Simulation summary

## NaRhSe₂ [P-3m1, trigonal]
r²SCAN results
volume: 20 Å³ per atom

## CaLuTeSe [R3m, rhombohedral]
PET-OMat-S (machine-learned potential) results
elastic constant C44: 44.04 GPa
Poisson's ratio (Hill average): 0.262
longitudinal speed of sound in a polycrystal: 3.792 km/s
transverse speed of sound in a polycrystal: 2.153 km/s
elastic Debye temperature: 238.1 K

## HfZrS₂Te₂ [P3m1, trigonal]
optB88-vdW results
remark: without LO-TO splitting
highest zone-center phonon frequency: 287 cm⁻¹

## ScIn₂AlN₄ [R-3m, rhombohedral], biaxial ε∥ = +3.6%, (0001) plane
PBEsol results
energy relative to the unstrained cell: 37.88 meV/atom
mean in-plane stress, positive in tension: 14.52 GPa

## Ti₂Co₃NiAl₆ [I4mm, tetragonal], external pressure of 6 GPa
optB88-vdW results
density of states within about 0.4 eV of the Fermi level: 0.599 states/eV per atom

## FeMn₄ [I4/m, tetragonal], external pressure of 4 GPa
PBEsol results
net magnetic moment: 0.0 μB per atom

## LaScS₂ [P4/mmm, tetragonal]
SOGGA11 results
formation energy: -2.0 eV per atom

## Rb₂TeO₄ [I4/mmm, tetragonal]
LAK results
theoretical band gap: 2.1 eV